First-principles data

Q: What does PBEsol give for Pb2SeTe (R-3m) (same cell size and shape as Sn2SeTe)?
A: The bulk modulus is 68 GPa.

Task: estimate the PBE result for Zn2SSe (P-4m2) (-1.2% uniaxial strain along [001]).
Answer: length of lattice vector a 3.972 Å, lattice parameter c 5.521 Å, D_calc 4.610 g cm⁻³, mean nearest-neighbour distance 2.398 Å, min. Se–1NN distance 2.461 Å and maximum first-shell Se–neighbour separation r_max 2.461 Å

Q: What does PBE give for Mo2Ni (Fm-3m)?
A: The formation enthalpy is 0.7 eV atom⁻¹.

Task: estimate the PBE+D3(BJ) result for GeO2Sn (P4mm) (at 2 gigapascals).
Answer: computed smallest direct gap 1.554 eV

Q: What does SevenNet-0 (machine-learned potential) give for Pt2Co2GeSi3 (Pm)?
A: The bulk modulus is 162 GPa.

Q: What does Tersoff (force field) give for SiGe (P3m1) (+1.2% uniaxial strain along [11-20])?
A: The lowest optical phonon frequency at Γ (imaginary shown as negative) is 77.87 cm^-1.

Task: estimate the PBE result for rock-salt ScP (Fm-3m).
Answer: average DOS within approximately ±0.2 eV of the Fermi level 0.128 states/eV per atom, arithmetic mean of the Voigt and Reuss shear moduli 64.02 GPa, Hill Young's modulus EH 157.6 GPa, elastic stiffness c11 219.4 GPa, elastic stiffness c12 36.75 GPa and elastic stiffness c44 50.31 GPa

Task: estimate the PET-MAD-S 1.6 (machine-learned potential) result for RbTeTl (Pnma).
Answer: bulk modulus 13 GPa